r2SCAN run on PdCu2AsSe4 (#82) (remark: metallic, and in good metals electrons carry most of the heat) finished: Pugh ratio (K/G) = 5.16, longitudinal acoustic velocity = 3.84 km s⁻¹, transverse sound velocity = 1.51 km s⁻¹, average elastic wave velocity vm = 1.71 km s⁻¹, Debye temp. = 181 K, minimum lattice contribution to the thermal conductivity = 0.48 W/m-K
r2SCAN run on SnGaAg (#129) finished: mean atomic volume = 20.8 Å^3/atom